Calculations on ZnCuNi₂ [P4/mmm] with r2SCAN yield a ρ_calc of 9.13 g cm⁻³, an energy relative to competing phases of 36 meV per atom, an E_coh of 3.76 eV per atom and a total density of states (TDOS) at E_F of 0.25 per eV per atom.
Calculations on TlLu₃N [Pm3̄m] with r2SCAN yield a ρ_calc of 12.24 g cm⁻³, an E_coh of 5.04 eV per atom and a total density of states (TDOS) at E_F of 0.36 per eV per atom.
With r2SCAN, we obtain for HBO₂ [R3] a magnetic moment per atom of 0.0 μB per atom.
Calculations on PbSn2ClF5 [Cm] with r2SCAN+rVV10 yield a magnetic moment per atom of 0.0 μB per atom.
Calculations on NaMgFeF6 [R3] with r2SCAN+U yield a max. atomic moment of 4.10 μ_B, a μ_0M_s of 0.00 T and an energy of the lowest non-ferromagnetic order relative to the ferromagnetic state of -2 meV per magnetic atom.
Calculations on AlCuRb₄Te₄ [I222] with r2SCAN+rVV10 yield a magnetic moment per atom of 0.0 μB per atom.
Calculations on TcZr₄ [I4/m] with PBE yield a ρ_calc of 7.30 g cm⁻³, an energy relative to competing phases of -44 meV per atom, an E_coh of 6.53 eV per atom and a total density of states (TDOS) at E_F of 1.04 per eV per atom.
With PBEsol, we obtain for PdTi₆Sb₂ [P6̄2m] a volume of 18 Å^3/atom.
Calculations on ZrNBr [Pmmn] with r2SCAN+D3 yield a magnetic moment per atom of 0.0 μB per atom.
Calculations on Al₂BaS₄ [Fddd] with r2SCAN yield an E_f of -1.7 eV per atom.
Calculations on Sr2HfZrO6 [Fm-3m] with HSE06 yield an E_f of -3.4 eV per atom.
With r2SCAN, we obtain for FeCrAs₂ [P2₁/m] a volume of 16 Å^3/atom.